Q: What does r²SCAN+rVV10 give for PbNi2Br6 in P-31m, No. 162?
A: The net spin moment is 0.44 μ_B/atom.

Q: What does r²SCAN give for InGa6As5Bi2 in Imm2, No. 44 (+1.5% biaxial strain in the (001) plane)?
A: The V/N is 26.4 Å³ per atom.

Task: estimate the RPA@r²SCAN result for YSc3O6 in R-3, No. 148.
Answer: formation energy per atom -3.76 eV/atom

Q: What does r²SCAN+D3(BJ)-ATM give for AgZnGaSe3 in Cm (+0.5% uniaxial strain along [010])?
A: The V/N is 23.9 Å³ per atom.

Task: estimate the r²SCAN result for IrCo3 in Imm2.
Answer: electronic DOS in a window of about ±0.2 eV centered on the Fermi energy 0.841 states/eV per atom, average Fermi velocity 3.272 10⁵ m/s, near-E_F spin polarization -39.77 %, highest spin moment of any atom 1.948 μ_B and orbital magnetic moment μ_L of the most magnetic species 0.098 μ_B

Q: What does r²SCAN give for monoclinic silver carbonate?
A: The electron effective mass m* is 0.72 m_0.

Task: estimate the HISS result for carbon dioxide (CO2) in Pbcn, No. 60 (at 6 GPa).
Answer: theoretical band gap 9.82 eV

Task: estimate the LDA result for VNbO4 in Cmm2, No. 35 (spins 120° spiral).
Answer: net spin moment 0.00 μ_B/atom

Task: estimate the HSE result for ZrIr2Co in P4/mmm, No. 123 (-1.2% biaxial strain in the (100) plane).
Answer: electronic DOS in a window of about ±0.2 eV centered on the Fermi energy 0.461 states/eV per atom, average Fermi velocity 5.989 10⁵ m/s, E_strain 6.001 meV/atom and average in-plane stress (σ_xx + σ_yy)/2 (tensile > 0) -5.764 GPa

Task: estimate the HSE result for Na2ZnSiSe4 in I-4, No. 82.
Answer: a 6.583 Å, lattice constant c 9.591 Å, crystallographic density D_x 3.638 g/cc, avg. NN distance r_NN 2.458 Å, shortest Na–neighbor distance in the first coordination shell 2.840 Å and first-shell Na bond distance (max.) 2.992 Å

Q: What does PBEsol+D3(BJ) give for ordered CdS0.75Se0.25 in Pmn21, No. 31?
A: The theoretical band gap is 1.04 eV.

Task: estimate the BLYP result for Au4CuZnGa2 in P4/mmm, No. 123.
Answer: electronic DOS in a window of about ±0.2 eV centered on the Fermi energy 0.295 states/eV per atom

Task: estimate the r²SCAN result for Sr2Zn3Al5 in P-4m2 (-1.5% biaxial strain in the (110) plane).
Answer: a 4.333 Å, lattice constant c 10.99 Å, crystallographic density D_x 4.076 g/cc, avg. NN distance r_NN 2.717 Å, shortest Al–neighbor distance in the first coordination shell 2.533 Å and first-shell Al bond distance (max.) 2.673 Å

Task: estimate the SevenNet-l3i5 (machine-learned potential) result for MnCuSi in Cm.
Answer: formation energy per atom -0.14 eV/atom

Q: What does r²SCAN give for Zr6FeHg5 in Immm, No. 71?
A: The V/N is 20.6 Å³ per atom.

Task: estimate the SevenNet-l3i5 (machine-learned potential) result for BaSrCu3O5 in C2/m, No. 12 (C2/m order with 100% unlike pairs).
Answer: formation energy per atom -1.43 eV/atom